Simulation summary

Formula, Symmetry, System, Functional, Remark, Result
K4ZnBi2, C2221, -, "Meep, on r²SCAN+rVV10 with the gap of HSE06", -, wire-grid extinction ratio at 193 nm 1.7 dB; wire-grid transmittance at 193 nm 15 %
GdOCl, P4/nmm, -, "Meep, on r²SCAN with the gap of HSE06", -, wire-grid extinction ratio at 193 nm 3.5 dB; wire-grid transmittance at 193 nm 75 %
ZnBeSi2N4, Pc, -, "Meep, on r²SCAN with the gap of HSE06", -, wire-grid extinction ratio at 193 nm 1.3 dB; wire-grid transmittance at 193 nm 85 %
ScPdGa, Pnma, -, "Meep, on r²SCAN", -, wire-grid extinction ratio at 193 nm 13.4 dB; wire-grid transmittance at 193 nm 26 %
Mg4Co3Al2Sn3O16, Cm, "gap: HSE06, wavelength: 193, period: 100, width: 30, height: 150", "Meep, on r²SCAN+U with the gap of HSE06", -, wire-grid extinction ratio at 193 nm 9.7 dB; wire-grid transmittance at 193 nm 56 %
LiSbTe2, R-3m, -, "Meep, on r²SCAN+rVV10 with the gap of HSE06", -, wire-grid extinction ratio at 193 nm 3.4 dB; wire-grid transmittance at 193 nm 16 %
indium monobismuthide (InBi), Fm-3m, -, "Meep, on r²SCAN+rVV10", -, wire-grid extinction ratio at 193 nm 9.9 dB; wire-grid transmittance at 193 nm 27 %
Y2Mn2Ni15, R-3m, "gap: HSE06, wavelength: 193, period: 100, width: 30, height: 150", an index that was given by hand, with an index that was given by hand, wire-grid extinction ratio at 193 nm 13.9 dB; wire-grid transmittance at 193 nm 26 %; film's refractive index n at 193 nm 1.25; film's extinction coefficient k at 193 nm 1.75